DFT results

## Cs4H3Br (Pmmm), neutral Cs vacancy (site 1 of 3), 32-atom cell, from the pure elements
DFT-PBEsol results
formation energy: 2.64 eV

## PtTi (P4/mmm, #123), Ti$_\text{Pt}$ (q = 0) defect, 32-site supercell, μ_Ti at the Ti-rich limit
DFT-HSE06 results
remark: doubtful: it includes the strain energy of another functional's geometry
formation energy: -0.42 eV

## Ag$_{7}$Ba$_{2}$Mg (P$\bar{4}$m2, #115), Mg$_\text{Ba}$ (q = 0) defect, 30 atoms per supercell, pure elements as reference
MACE-MPA-0 (machine-learned potential) results
formation energy: 1.61 eV

## AlAsGa$_{7}$Sb$_{7}$ (R3m, #160), Sb$_\text{Ga}$ (q = 0) defect (site 6 of 7), 48 atoms per supercell, pure elements as reference
DFT-HSE06 results
remark: doubtful: it includes the strain energy of another functional's geometry
formation energy: 2.35 eV

## Al$_{3}$As$_{4}$Ga (I$\bar{4}$2m, #121), V$_\text{As}$ (q = 0) defect, 32 atoms per supercell, pure elements as reference
AM05 results
remark: doubtful: it includes the strain energy of another functional's geometry
formation energy: 3.71 eV

## TiPt2CuAl2 (P2/m), neutral Al vacancy (next to 2 Al, 2 Cu, 4 Pt and 2 Ti), 36-atom cell, from the pure elements
DFT-r2SCAN results
formation energy: 2.18 eV

## Ag$_{3}$Mg$_{3}$Sn (P6$_{3}$/m, #176), V$_\text{Sn}$ (q = 0) defect, 28 atoms per supercell, pure elements as reference
MACE-MPA-0 (machine-learned potential) results
formation energy: 0.98 eV

## NTi$_{4}$ (Pm$\bar{3}$m, #221), V$_\text{N}$ (q = 0) defect, 35-site supercell, μ_N at the N-rich limit
DFT-PBEsol results
formation energy: 4.49 eV

## Al$_{2}$IrMo$_{12}$Ni (Pmm2, #25), N$_\text{i}$ (q = 0) defect, 32 atoms per supercell, pure elements as reference
DFT-HSE06 results
remark: doubtful: it includes the strain energy of another functional's geometry
formation energy: 0.53 eV

## Pb$_{7}$Se$_{3}$SnTe$_{5}$ (P1, #1), V$_\text{Pb}$ (q = 0) defect (site 6 of 7), 32 atoms per supercell, pure elements as reference
DFT-PBEsol results
formation energy: 1.71 eV

## Hf$_{3}$S$_{3}$Se$_{2}$Te, S$_\text{Se}$ (q = 0) defect (site 1 of 2) in a sheet, 27 atoms per supercell, pure elements as reference
DFT-r2SCAN results
formation energy: -0.43 eV

## Au$_{2}$Ca$_{3}$Sr$_{4}$ (C2/m, #12), V$_\text{Sr}$ (q = 0) defect (15-fold site), 27 atoms per supercell, pure elements as reference
PET-OMat-S (machine-learned potential) results
formation energy: 0.85 eV

## As$_{5}$GaIn$_{4}$ (I$\bar{4}$, #82), V$_\text{In}$ (q = 0) defect, 40 atoms per supercell, pure elements as reference
PET-OMat-S (machine-learned potential) results
formation energy: 2.94 eV

## Rh2Pt (I4/mmm), neutral Pt-on-Rh antisite, 27-atom cell, Pt-rich
MS1 results
remark: doubtful: it includes the strain energy of another functional's geometry
formation energy: -0.12 eV

## YZrPSe (R3m), neutral Y vacancy, 28-atom cell, from the pure elements
DFT-r2SCAN results
formation energy: 2.97 eV

## Hg$_{2}$STe$_{5}$Zn$_{4}$ (Cm, #8), V$_\text{Hg}$ (q = 0) defect (next to 1 S and 3 Te), 36 atoms per supercell, pure elements as reference
DFT-r2SCAN results
formation energy: 1.73 eV

## Pd3Cu5 (Cmmm), neutral Cu vacancy (site 2 of 3), 32-atom cell, Cu-rich
DFT-HSE06 results
remark: doubtful: it includes the strain energy of another functional's geometry
formation energy: 1.25 eV

## Al6BAs7 (R3m), neutral As vacancy (site 4 of 7), 56-atom cell, from the pure elements
DFT-r2SCAN results
formation energy: 4.26 eV

## Al$_{2}$Ga$_{4}$N$_{3}$P$_{3}$ (P2, #3), V$_\text{P}$ (q = 0) defect (next to 2 Al and 2 Ga), 24 atoms per supercell, pure elements as reference
DFT-HSE06 results
remark: doubtful: it includes the strain energy of another functional's geometry
formation energy: 1.75 eV

## CN$_{4}$NbTi$_{4}$ (R3m, #160), V$_\text{N}$ (q = 0) defect (site 4 of 4), 40 atoms per supercell, pure elements as reference
DFT-HSE06 results
remark: doubtful: it includes the strain energy of another functional's geometry
formation energy: 2.00 eV

## Nb$_{3}$Ta$_{10}$ (P$\bar{1}$, #2), V$_\text{Ta}$ (q = 0) defect (next to 8 Ta), 26-site supercell, μ_Ta at the Ta-rich limit
r2SCAN-L results
remark: doubtful: it includes the strain energy of another functional's geometry
formation energy: 2.83 eV

## Al$_{3}$As$_{4}$In$_{3}$P$_{2}$ (C222, #21), Al$_\text{In}$ (q = 0) defect (next to 2 As and 2 P), 24 atoms per supercell, pure elements as reference
DFT-PBEsol results
formation energy: -0.50 eV

## TaNbW6 (Cmmm), neutral Nb-on-Ta antisite, 32-atom cell, from the pure elements
PET-OMat-S (machine-learned potential) results
formation energy: 0.16 eV

## Ba$_{2}$MgPd$_{4}$Sb$_{3}$ (P$\bar{4}$m2, #115), Sb$_\text{Pd}$ (q = 0) defect (site 1 of 3), 40 atoms per supercell, pure elements as reference
r2SCAN+SOC results
formation energy: 1.55 eV

## Ag$_{4}$AlIn$_{3}$Sr$_{2}$ (P$\bar{4}$m2, #115), V$_\text{In}$ (q = 0) defect (4-fold site), 30 atoms per supercell, pure elements as reference
r2SCAN+SOC results
remark: doubtful: it includes the strain energy of another functional's geometry
formation energy: 1.19 eV

## AgAl$_{2}$LiSe$_{4}$ (I$\bar{4}$, #82), V$_\text{Se}$ (q = 0) defect, 32 atoms per supercell, pure elements as reference
DFT-HSE06 results
remark: doubtful: it includes the strain energy of another functional's geometry
formation energy: 3.42 eV

## IrSi$_{3}$Th (I4mm, #107), Si$_\text{Ir}$ (q = 0) defect, 25 atoms per supercell, pure elements as reference
SevenNet-l3i5 (machine-learned potential) results
formation energy: 3.18 eV

## Al$_{5}$In$_{2}$Sb$_{7}$ (Imm2, #44), V$_\text{Sb}$ (q = 0) defect (site 1 of 4), 28 atoms per supercell, pure elements as reference
DFT-PBEsol results
formation energy: 2.59 eV

## BaUSi2O8 (Cmcm), neutral Si interstitial, 24-atom cell, from the pure elements
MACE-MPA-0 (machine-learned potential) results
formation energy: 3.84 eV

## Cs2TlCl5 (I4mm), neutral Cs vacancy, 32-atom cell, from the pure elements
DFT-PBEsol results
formation energy: 5.32 eV

## HfO$_{6}$PtSr$_{2}$ (C2/m, #12), Pt$_\text{Sr}$ (q = 0) defect, 30 atoms per supercell, pure elements as reference
DFT-HSE06 results
formation energy: 7.91 eV

## BCo$_{6}$Sc$_{2}$ (Fm$\bar{3}$m, #225), B$_\text{Co}$ (q = 0) defect, 36 atoms per supercell, pure elements as reference
BEEF-vdW results
remark: doubtful: it includes the strain energy of another functional's geometry
formation energy: -0.44 eV